We ran PET-OMat-S+D3(BJ) (machine-learned potential) on K₄PbCS (space group R3m) and found that its formation energy is 0.01 eV atom⁻¹.
When Al₂AsSbO₈ (space group P222) is calculated with PBE+D3(BJ), the formation energy is -1.64 eV atom⁻¹.
When ordered Hf₀.₆Zr₀.₄N (space group Immm) is calculated with PET-OMat-S (machine-learned potential), the formation energy is -1.82 eV atom⁻¹.
When Au₃Cu₃Bi₂ (space group Amm2) is calculated with DFT (PBE) (remark: doubtful: it includes the strain energy of another functional's geometry), the formation energy is 0.13 eV atom⁻¹.
We ran SevenNet-l3i5 (machine-learned potential) on WCu (space group R-3m) and found that its formation energy is 0.50 eV atom⁻¹.
When W2MoS9 (space group Cmmm) is calculated with DFT (r2SCAN), the formation energy is -0.08 eV atom⁻¹.
We ran MACE-MPA-0+D3(BJ) (machine-learned potential) on ordered BaZr₀.₅Ti₀.₅O₃ (space group Pmm2) and found that its formation energy is -3.38 eV atom⁻¹.
When ordered CuIn₀.₅Ga₀.₅Se₂ (space group I-4) is calculated with rSCAN (remark: doubtful: it includes the strain energy of another functional's geometry), the formation energy is -0.56 eV atom⁻¹.